{"compound": "single S atom inserted into amorphous Ti₃₅Al₁₅N₅₀", "system": "in one cell, at the highest saddle of the easiest endless path, with nearby atoms Ti 2.33, Ti 2.41, Ti 2.43, Ti 2.60, N 2.61, N 2.66, Ti 2.96 Å away, without zero-point energy", "method": "PBEsol on rescaled r2SCAN geometries", "remark": "not checked against measurements; a site's energy may be too low, if the glass itself settled; the glass itself settled at a saddle, which makes this unsure; a most stable site has a host atom moved to another place, and a lower one may have been missed; for H in metallic glasses such barriers are mostly above the measured ones; a learned potential made the glass", "diffusion activation energy ED [eV]": 4.63}
{"compound": "single O atom inserted into amorphous Ti₄₇N₃₃O₂₀", "system": "in a single cell, highest saddle point of the easiest unbounded migration path, Ti neighbours at 1.93, 2.00, 2.08, 2.15 Å, ZPE-uncorrected", "method": "PBEsol on rescaled r2SCAN geometries", "remark": "not checked against measurements; the glass itself settled at a site, which makes this unsure; a most stable site has a host atom moved to another place, and a lower one may have been missed; an unconverged hop may be higher; exchange with the host's own atoms wasn't searched, and may be easier; for H in metallic glasses such barriers are mostly above the measured ones; a learned potential made the glass", "diffusion activation energy ED [eV]": 3.18}
{"compound": "single O atom inserted into amorphous Cu₅₀Ta₅₀", "system": "in one cell, at the highest saddle of the easiest endless path, with nearby atoms Ta 1.98, Cu 2.02, Ta 2.06, Ta 2.18, Ta 2.46 Å away, without zero-point energy", "method": "DFT (r2SCAN)", "remark": "not checked against measurements; the glass itself settled at a site, which makes this unsure; a most stable site has a host atom moved to another place, and a lower one may have been missed; for H in metallic glasses such barriers are mostly above the measured ones; a learned potential made the glass", "diffusion activation energy ED [eV]": 2.24}
{"compound": "single Ar atom inserted into amorphous Ru₅₀Ta₅₀", "system": "in one cell, at the highest saddle of the easiest endless path, with nearby atoms Ta 2.51, Ta 2.60, Ru 2.66, Ta 2.80, Ru 2.93, Ta 3.19 Å away, without zero-point energy", "method": "DFT (r2SCAN)", "remark": "not checked against measurements; a site's energy may be too low, if the glass itself settled; a most stable site has a host atom moved to another place, and a lower one may have been missed; for H in metallic glasses such barriers are mostly above the measured ones; a learned potential made the glass", "diffusion activation energy ED [eV]": 3.02}